Ga₂O₃ in P3₁21; LDA; theoretical minimum direct energy gap 1.349 eV [lab value: Ga2O3 (β, C2/m): smallest direct gap 4.9 eV (ARPES)]
h-MgO, -2.4% equibiaxial strain in (112̄0); PBE; theoretical minimum direct energy gap 3.419 eV [lab value: unstrained MgO (Fm-3m): band gap 7.8 eV (direct)]